1. unsupported 8-cation-layer Hf0.5Zr0.5O2 (-101) slab cleaved from the monoclinic P21/c phase, 1 NH3 adsorbed on each side of the slab per 35 Å² cell, alternating Hf and Zr cation planes: one-shot HSE06 on r2SCAN+rVV10 orbitals and geometries (remark: not checked against measurements; sensitive to the arrangement of H) change in ionisation energy from the bare film (from the bulk band edge, mean of both faces) -1.09 eV